Simulation summary

Calculations on triclinic C<sub>12</sub>H<sub>14</sub>N<sub>2</sub>O<sub>3</sub>S in P-1 with r2SCAN+rVV10 yield an electron occupation of the 2p subshell per carbon atom of 2.7, a C 2p-band center vs. VBM (occupied states) of -5.32 eV, an electron occupation of the 1s subshell per hydrogen atom of 0.7, a H 1s-band center vs. VBM (occupied states) of -5.92 eV, an electron occupation of the 2p subshell per oxygen atom of 4.4 and an O 2p-band center vs. VBM (occupied states) of -4.14 eV.
With DFT-r2SCAN, we obtain for cubic Os<sub>2</sub>MnAl in Fm-3m an electron occupation of the 5d subshell per osmium atom of 7.2, a DOS-weighted average of E − E<sub>F</sub> over occupied Os 5d states of -3.01 eV, an electron occupation of the 3d subshell per manganese atom of 5.6, a DOS-weighted average of E − E<sub>F</sub> over occupied Mn 3d states of -2.90 eV, an electron occupation of the 3p subshell per aluminum atom of 2.4 and a DOS-weighted average of E − E<sub>F</sub> over occupied Al 3p states of -4.22 eV.
With DFT-r2SCAN, we obtain for tetragonal Ti<sub>5</sub>CrSb<sub>2</sub> in I4/mcm an electron occupation of the 5p subshell per antimony atom of 3.8 and a DOS-weighted average of E − E<sub>F</sub> over occupied Sb 5p states of -3.81 eV.
Calculations on K2NaLiI4 in Imma with r2SCAN+rVV10 yield an electron occupation of the 3p subshell per potassium atom of 6.0, a K 3p-band center vs. VBM (occupied states) of -12.45 eV, an electron occupation of the 5p subshell per iodine atom of 5.7 and an I 5p-band center vs. VBM (occupied states) of -0.86 eV.
Calculations on triclinic C<sub>22</sub>H<sub>16</sub>Cl<sub>2</sub>CuN<sub>8</sub>O<sub>8</sub> in P-1 with r2SCAN+rVV10 yield an electron occupation of the 2p subshell per nitrogen atom of 3.3, a N 2p-band center vs. VBM (occupied states) of -5.21 eV, an electron occupation of the 1s subshell per hydrogen atom of 0.7, a H 1s-band center vs. VBM (occupied states) of -6.17 eV, an electron occupation of the 3p subshell per chlorine atom of 1.4 and a Cl 3p-band center vs. VBM (occupied states) of -8.04 eV.
Calculations on tetragonal Sr<sub>2</sub>MgZn<sub>4</sub>Ge<sub>3</sub> in P-4m2 with DFT-r2SCAN yield an electron occupation of the 3d subshell per zinc atom of 10, a DOS-weighted average of E − E<sub>F</sub> over occupied Zn 3d states of -7.68 eV, an electron occupation of the 4s subshell per germanium atom of 1.7, a DOS-weighted average of E − E<sub>F</sub> over occupied Ge 4s states of -8.71 eV, an electron occupation of the 4p subshell per germanium atom of 4.1 and a DOS-weighted average of E − E<sub>F</sub> over occupied Ge 4p states of -2.76 eV.
Calculations on triclinic RbHg<sub>2</sub>AuCl<sub>8</sub> in P-1 with r2SCAN+rVV10 yield an electron occupation of the 4p subshell per rubidium atom of 6.0, a Rb 4p-band center vs. VBM (occupied states) of -8.85 eV, an electron occupation of the 5d subshell per mercury atom of 9.9, a Hg 5d-band center vs. VBM (occupied states) of -5.38 eV, an electron occupation of the 5d subshell per gold atom of 9.0 and an Au 5d-band center vs. VBM (occupied states) of -3.57 eV.
With DFT-r2SCAN, we obtain for triclinic Cr<sub>2</sub>Se<sub>3</sub> in P-1 an electron occupation of the 3d subshell per chromium atom of 4.7, a DOS-weighted average of E − E<sub>F</sub> over occupied Cr 3d states of -2.34 eV, an electron occupation of the 4p subshell per selenium atom of 4.6 and a DOS-weighted average of E − E<sub>F</sub> over occupied Se 4p states of -3.10 eV.
With DFT-r2SCAN, we obtain for tetragonal Sc<sub>2</sub>Cu<sub>2</sub>Ga in P4/mbm an electron occupation of the 3d subshell per scandium atom of 1.9, a DOS-weighted average of E − E<sub>F</sub> over occupied Sc 3d states of -1.94 eV, an electron occupation of the 3d subshell per copper atom of 9.7, a DOS-weighted average of E − E<sub>F</sub> over occupied Cu 3d states of -3.60 eV, an electron occupation of the 4s subshell per gallium atom of 1.3 and a DOS-weighted average of E − E<sub>F</sub> over occupied Ga 4s states of -6.40 eV.
With DFT-r2SCAN, we obtain for monoclinic Y<sub>2</sub>ZnGe in P2<sub>1</sub>/m an electron occupation of the 4p subshell per germanium atom of 3.5 and a DOS-weighted average of E − E<sub>F</sub> over occupied Ge 4p states of -2.22 eV.
Calculations on CdI2-type MgCl<sub>2</sub> with r2SCAN+rVV10 yield an electron occupation of the 3p subshell per chlorine atom of 5.7 and a Cl 3p-band center vs. VBM (occupied states) of -1.53 eV.
Calculations on tetragonal AgF<sub>2</sub> in I4/mcm with DFT-r2SCAN yield an electron occupation of the 4d subshell per silver atom of 9.4, an Ag 4d-band center vs. VBM (occupied states) of -2.34 eV, an electron occupation of the 2p subshell per fluorine atom of 5.6 and a F 2p-band center vs. VBM (occupied states) of -3.85 eV.
With r2SCAN+U, we obtain for Na₂CeCo₃F₁₂ in R-3m an electron occupation of the 5d subshell per cerium atom of 1.2, a Ce 5d-band center vs. VBM (occupied states) of -4.20 eV, an electron occupation of the 4f subshell per cerium atom of 0.8, a Ce 4f-band center vs. VBM (occupied states) of -3.10 eV, an electron occupation of the 3d subshell per cobalt atom of 7.1 and a Co 3d-band center vs. VBM (occupied states) of -2.45 eV.
Calculations on In5GaBi2 in Pbam with r2SCAN+rVV10 yield an electron occupation of the 5s subshell per indium atom of 1.4, a DOS-weighted average of E − E<sub>F</sub> over occupied In 5s states of -4.49 eV, an electron occupation of the 5p subshell per indium atom of 1.6, a DOS-weighted average of E − E<sub>F</sub> over occupied In 5p states of -3.69 eV, an electron occupation of the 4s subshell per gallium atom of 1.4 and a DOS-weighted average of E − E<sub>F</sub> over occupied Ga 4s states of -5.26 eV.
With DFT-r2SCAN, we obtain for orthorhombic TiPtGa<sub>2</sub> in Cmcm an electron occupation of the 3d subshell per titanium atom of 2.8, a DOS-weighted average of E − E<sub>F</sub> over occupied Ti 3d states of -1.77 eV, an electron occupation of the 5d subshell per platinum atom of 8.9, a DOS-weighted average of E − E<sub>F</sub> over occupied Pt 5d states of -4.32 eV, an electron occupation of the 4s subshell per gallium atom of 1.1 and a DOS-weighted average of E − E<sub>F</sub> over occupied Ga 4s states of -7.52 eV.
Calculations on Y4ZnAl3 in Imm2 with DFT-r2SCAN yield an electron occupation of the 4d subshell per yttrium atom of 2.0, a DOS-weighted average of E − E<sub>F</sub> over occupied Y 4d states of -1.38 eV, an electron occupation of the 3d subshell per zinc atom of 9.9, a DOS-weighted average of E − E<sub>F</sub> over occupied Zn 3d states of -7.07 eV, an electron occupation of the 3p subshell per aluminum atom of 2.6 and a DOS-weighted average of E − E<sub>F</sub> over occupied Al 3p states of -1.72 eV.
Calculations on tetragonal Nb<sub>2</sub>IrSi<sub>2</sub> in P4/mbm with DFT-r2SCAN yield an electron occupation of the 4d subshell per niobium atom of 4.4, a DOS-weighted average of E − E<sub>F</sub> over occupied Nb 4d states of -2.84 eV, an electron occupation of the 5d subshell per iridium atom of 8.0, a DOS-weighted average of E − E<sub>F</sub> over occupied Ir 5d states of -3.97 eV, an electron occupation of the 3p subshell per silicon atom of 2.8 and a DOS-weighted average of E − E<sub>F</sub> over occupied Si 3p states of -4.75 eV.
With DFT-r2SCAN, we obtain for tetragonal Rh<sub>2</sub>FeGa in P4/mmm an electron occupation of the 4d subshell per rhodium atom of 8.4, a DOS-weighted average of E − E<sub>F</sub> over occupied Rh 4d states of -3.13 eV, an electron occupation of the 3d subshell per iron atom of 6.4, a DOS-weighted average of E − E<sub>F</sub> over occupied Fe 3d states of -4.08 eV, an electron occupation of the 4s subshell per gallium atom of 1.1 and a DOS-weighted average of E − E<sub>F</sub> over occupied Ga 4s states of -7.94 eV.
With DFT-r2SCAN, we obtain for cubic VFeIrAl in F-43m an electron occupation of the 3d subshell per vanadium atom of 3.8, a DOS-weighted average of E − E<sub>F</sub> over occupied V 3d states of -2.65 eV, an electron occupation of the 3d subshell per iron atom of 6.9, a DOS-weighted average of E − E<sub>F</sub> over occupied Fe 3d states of -2.17 eV, an electron occupation of the 5d subshell per iridium atom of 8.0 and a DOS-weighted average of E − E<sub>F</sub> over occupied Ir 5d states of -3.96 eV.
With DFT-r2SCAN, we obtain for orthorhombic Ag<sub>2</sub>O in Ibam an electron occupation of the 4d subshell per silver atom of 9.7, an Ag 4d-band center vs. VBM (occupied states) of -3.31 eV, an electron occupation of the 2p subshell per oxygen atom of 5.1 and an O 2p-band center vs. VBM (occupied states) of -3.79 eV.
Calculations on monoclinic Ca<sub>2</sub>Ru<sub>2</sub>As<sub>2</sub>N in C2/m with DFT-r2SCAN yield an electron occupation of the 2p subshell per nitrogen atom of 4.2 and a DOS-weighted average of E − E<sub>F</sub> over occupied N 2p states of -5.55 eV.
Calculations on hexagonal YZnGe in P-6m2 with DFT-r2SCAN yield an electron occupation of the 4p subshell per germanium atom of 3.6 and a DOS-weighted average of E − E<sub>F</sub> over occupied Ge 4p states of -2.89 eV.
With r2SCAN+rVV10, we obtain for triclinic C<sub>9</sub>H<sub>9</sub>BrCuN<sub>5</sub> in P-1 an electron occupation of the 3d subshell per copper atom of 9.6, a Cu 3d-band center vs. VBM (occupied states) of -1.05 eV, an electron occupation of the 2p subshell per carbon atom of 2.8, a C 2p-band center vs. VBM (occupied states) of -5.52 eV, an electron occupation of the 2p subshell per nitrogen atom of 3.1 and a N 2p-band center vs. VBM (occupied states) of -4.86 eV.
With DFT-r2SCAN, we obtain for tetragonal BaPtGe<sub>3</sub> in I4mm an electron occupation of the 5p subshell per barium atom of 5.9, a DOS-weighted average of E − E<sub>F</sub> over occupied Ba 5p states of -13.42 eV, an electron occupation of the 5d subshell per platinum atom of 9.0, a DOS-weighted average of E − E<sub>F</sub> over occupied Pt 5d states of -3.79 eV, an electron occupation of the 4s subshell per germanium atom of 1.6 and a DOS-weighted average of E − E<sub>F</sub> over occupied Ge 4s states of -8.32 eV.